Computed values

When the band of the Si-O stretch of O bonded to Hf and Si (the lower in wavenumber of 2 such; 3 modes per cell) at the reacting site after the step O-H* + (O)2Hf(NEtMe)2* → (O)3Hf(NEtMe)* + HNEtMe (earlier: Hf(NEtMe)4 binds at O-H and loses NEtMe as HNEtMe, then the grafted group loses NEtMe as HNEtMe to another O-H) on amorphous SiO2 with 4.1 OH per nm² (1.5 nm² cell) is calculated with rev-vdW-DF2 (remark: one small patch, and a learned potential made the glass; the product may have lower forms), the mean internuclear distance r of the bonds taking part in the stretch is 1.620 Å.
When the reaction Si-H + HCl → Si-Cl + H2 of one molecule with one Si-H bond in amorphous H12Si108 (a-Si:H, 10 at.% H) (cleaving one typical 1.5 Å bond, attacked Si center with r_Si–H = 1.50 Å and r_Si–Si = 2.38/2.39/2.41 Å, leaving H coordinated by 1 Si) is calculated with r2SCAN on r2SCAN+rVV10 geometries (remark: barely checked against measurements; a learned potential made the glass; some cells of the glass have a lower form; probably about 0.2 eV too low, to judge by coupled cluster on molecules), the barrier height ΔE‡ relative to the infinitely separated molecule and glass is 1.53 eV.
We ran PBE0-D3(BJ)/SMD//B3LYP-D4 on HF-mediated Si–O bond scission in the SiO2 model cluster SiF3-OSi(OH)3 in water (extra explicit waters: 6, etchant: 1 M, mechanism: associative) (remark: this method missed its lab check) and found that its ΔG(separated reactants → reactant complex) at 25 °C is 12.5 kJ/mol, its ΔG_TS1 referenced to the separate reactants (Si–F bond making and H transfer, T = 25 °C) is 26.2 kJ/mol, its Gibbs energy change from the separated reactants to the first intermediate (adduct) at 25 °C is -16.1 kJ/mol, its Gibbs free energy of TS2 (Si–O bond formation) relative to the separated reactants at 25 °C is 10.6 kJ/mol, its ΔG(IM2) relative to isolated reactants (adduct, T = 25 °C) is -3.0 kJ/mol and its G_rel of the 3rd TS (H transfer, T = 25 °C, zero at separated reactants) is -1.1 kJ/mol.
We ran DD-r2SCAN on Tc(Si) in diamond cubic elemental silicon [Fd-3m] (total magnetization (μB): 1 for q = 0, 0 for q = -1) and found that its acceptor ionization energy (0/-1) is 0.44 eV and its (0/-1) CTL below the CBM is 0.71 eV. Measurements on Si (Fd-3m) find a defect level below the conduction band of 0.07 eV (for Tc, acceptor).
When an O atom (bonded to 3 In and 1 Zn; 3.38 Å from the defect) at interstitial H (charge +1; as a hydroxyl; nearest metals Zn at 2.5 Å, In at 2.6 Å, In at 2.7 Å, In at 3.1 Å and Zn at 3.1 Å) in indium zinc oxide (amorphous, 2 In per 1 Zn) is calculated with HSE06 on r2SCAN geometries (remark: such values missed their lab check; a learned potential made the glass; includes a lasting rearrangement of the glass), the C_Q(¹⁷O) is 2.95 MHz.
We ran r2SCAN-D4//ωB97X-D3(BJ) on the reactant complex of the gas-phase oxidative addition Rh(Me-amd)(CO) + CH3CH2I → Rh(Me-amd)(C2H5)I(CO) (singlet; Me-amd: N,N'-dimethylacetamidinate) (remark: not checked against measurements) and found that its H_rel (298 K, separated reactants as zero) is -119.6 kJ/mol.
We ran DD-PBE0 on interstitial hydrogen in amorphous indium germanium oxide (In:Ge = 5:1) (18 electron-trapping sites sampled, Fermi level at the CBM) (remark: a learned potential made the glass; not checked against measurements) and found that its percentage of sites with q = +1 as the lowest-energy charge state is 100 %.
When anion-site P-doped (4.17%) layered hexagonal AlN, constrained flat (fully relaxed Al48P2N46 supercell) is calculated with r²SCAN (remark: not checked against measurements), the cell length a is 3.315 Å and the unit-cell parameter c is 4.244 Å.
When a gain peak (mostly the Ge-H stretch of GeH bonded to three Ge; the higher in wavenumber of 2 such) in the infrared difference spectrum (after less before, reacting groups only, field normal to the surface, 20 cm-1 line width) of the step Ge-H* + SiMe3(NMe2) → Ge-SiMe3* + HNMe2 on Ge(111), with one H on each top Ge atom (1.2 nm² cell) is calculated with r2SCAN+rVV10 (remark: the product may have lower forms), the wave number (harmonic) is 2072 cm⁻¹.
When SiH3SiHSiH3 on NbSi2(10-12) with Si termination and an I precoverage of 5.2 per nm² (cell cross-section 1.53 nm^2) is calculated with r2SCAN+rVV10//rev-vdW-DF2 (remark: the same calculation in rev-vdW-DF2 missed its lab check on clean surfaces; the surface itself rearranges; the layer rearranges into a higher form than its reference, and a lower one may exist; an adsorbed state may be short-lived), the shift in adsorption energy vs. the clean surface (positive if weaker) is 1.14 eV.
When the Hf(Al)–V(N) complex in wurtzite aluminium nitride (total magnetization (μB): 1 for q = +3, 0 for q = +2) is calculated with HISS (remark: the pair isn't bound at some charges; this method missed its lab check), the (+3/+2) CTL above the VBM is 0.96 eV and the (+3/+2) CTL below the CBM is 5.66 eV.
When an In atom (bonded to 5 O; 3.75 Å from the defect) at an O vacancy (charge 0; the missing O was bonded to 2 In and 2 Ga; nearest metals Ga at 1.3 Å, In at 1.9 Å, In at 2.2 Å, Ga at 2.6 Å and Ga at 3.6 Å) in indium gallium oxide (amorphous, 1 In per 1 Ga) is calculated with LAK on r2SCAN geometries (remark: such values missed their lab check, which had only other elements; a learned potential made the glass), the ¹¹⁵In C_Q is 362 MHz.
When a Ga atom (bonded to 4 O; 3.85 Å from the defect) at an O vacancy (charge +2; the missing O was bonded to 3 In; nearest metals In at 2.5 Å, In at 2.6 Å, In at 3.0 Å, Zn at 3.2 Å and Zn at 3.4 Å) in amorphous In-Ga-Zn-O (In:Ga:Zn = 3:1:2) is calculated with r²SCAN (remark: such values missed their lab check; a learned potential made the glass), the nuclear quadrupole coupling constant C_Q of ⁷¹Ga is -9.2 MHz and the electric field gradient asymmetry parameter is 0.88.
We ran HSE06 on OH on Te's site in free-standing monolayer GaTe (remark: not checked against measurements) and found that its formation energy when neutral (from O2 gas, H2 gas and solid Te) is -0.67 eV.
When an O atom (bonded to 1 In and 3 Ga; to 1 In and 2 Ga without the defect; 2.65 Å from the defect) at an O vacancy holding one H (charge -1; as H on metal; the missing O was bonded to 4 Ga; nearest metals Ga at 1.4 Å, Ga at 1.8 Å, Ga at 2.3 Å, Ga at 2.5 Å and Ga at 3.3 Å) in indium gallium oxide (amorphous, 1 In per 5 Ga) is calculated with r²SCAN (remark: not checked against measurements; a learned potential made the glass; it may ionize in a larger cell; metals trap two of the electrons, and in HSE06 such forms are almost never as stable as charge +1; without the cell's charged background, about 0.2 eV higher per unit of positive charge; with the core hole its sign may differ), the ΔEB(O 1s, initial state) with respect to the pristine-film O average is -0.45 eV and the ΔEB(O 1s, initial state) with respect to the same site in the defect-free cell is 0.01 eV.
We ran CCSD(T)//ωB97X-D3(BJ) on gaseous ZrCl4(PH3) (name: tetrachloro(phosphine)zirconium) (remark: not checked against measurements) and found that its VIE is 10.61 eV, its adiabatic ionization potential is 9.78 eV, its EA (vertical) is 0.98 eV, its adiabatic electron affinity is 1.47 eV and its vertical electron detachment energy of the anion is 1.88 eV.
We ran harmonic transition-state theory on rev-vdW-DF2 on the surface reaction CH3OH_ads → CH3O_ads + H_ads on Mo(110) with 10.7 × 10¹⁴ cm⁻² of preadsorbed O (cell cross-section 1.12 nm^2) (remark: this method missed its lab check on clean surfaces' barriers; the layer has a lower arrangement that the search missed; any barrier to entering the layer is left out) and found that its log10 of the reactive sticking probability at 300 °C, assuming no blocking by the layer is -0.1.
When Te substituting for Cu at the Σ9 (221)[1-10] symmetric tilt grain boundary in fcc Cu (one Te atom per 0.39 nm² of boundary, pulled along its normal at 0 K with the lateral lattice held, 80-site bicrystal 5.1 Å across at its narrowest with boundaries 12 Å apart, strain counted from the clean bicrystal's length) is calculated with r²SCAN (remark: not fully relaxed), the max. cavity radius r_max (to nearest nucleus, ε = 21%) is 3.0 Å and the greatest lateral slip between neighboring atoms at 21% applied strain is 1.9 Å.
We ran RPBE//r2SCAN+rVV10 on the ligand transfer F* + HCOOH → HCOO* + HF, which hands HCOO to a top Zr atom (originally bonded to 6 F) on β-ZrF4(100) (1.54 nm² cell) (remark: not checked against measurements; the product has a lower form) and found that its ΔE (separated reactants → separated products) is 0.72 eV and its energy to desorb the gaseous product is 0.10 eV.
We ran r²SCAN on Sn(Si) in TiSi2 (titanium disilicide) [Cmcm] (lowest-energy inequivalent site) (remark: not checked against measurements) and found that its dissolution energy of Sn with elemental bulk Sn and Si as reference states is 1.28 eV.
When a gain peak (mostly the rock of CH3 bonded to N; the lower in wavenumber of 2 such) in the infrared difference spectrum (after less before, reacting groups only, field normal to the surface, 20 cm-1 line width) of the step SiMe2(NMe2)2 → SiMe2(NMe2)* + NMe2* on clean monoclinic HfO2(-111) surface (supercell cross-section 1.3 nm²) is calculated with r2SCAN+rVV10 (remark: such values missed their lab check in r2SCAN+rVV10; the product may have lower forms), the wave number (harmonic) is 1140 cm⁻¹.
When the product adduct in the gas-phase ligand-exchange reaction of Rh(CH3)F5 with Al(CH3)3 to give Rh(CH3)2F4 and Al(CH3)2F (total spin 3/2) is calculated with ωB97M-V//ωB97X-D3(BJ) (remark: not checked against measurements; a species has a lower, rearranged form; a species is a high-lying quartet, not what would really form), the H_rel (298 K, separated reactants as zero) is -601.5 kJ/mol.
We ran optB88-vdW//rev-vdW-DF2 on the reaction N2H4* → 2 NH2* on Ru(0001) precovered with 1.3 cod per nm² (1.59 nm² cell, cod: 1,5-cyclooctadiene) (remark: the same calculation in rev-vdW-DF2 missed its lab check on clean surfaces' barriers; the clean surface's cell may differ in width) and found that its difference in gas-referenced transition-state energy between the covered and clean surfaces (covered − clean) is 0.42 eV.
When a V_N–O pair near the SiO2/GaN(1-100) heterointerface (0.5 Å from interface 1 on the GaN side) is calculated with HISS (remark: one site in one model; not checked against measurements), the binding energy Eb referenced to an isolated O atom, positive for a bound state, with the defect charge unchanged at -1 is 7.63 eV and the binding energy relative to an isolated O atom with the Fermi level at the conduction band minimum of GaN (positive = bound) is 7.63 eV.